DFT results

cubic In2O3, Ga–O defect pair (Ga_In–O_i), charge +1, C1 symmetry, atom: the defect's O, with 1 O, 1 Ga and 1 In as neighbours by r²SCAN → largest eigenvalue of the on-site force-constant matrix (all other atoms held fixed) 35.2 eV/Å², on-site IFC (intermediate axis, other atoms fixed) 10.9 eV/Å², on-site IFC (softest axis, other atoms fixed) 2.99 eV/Å²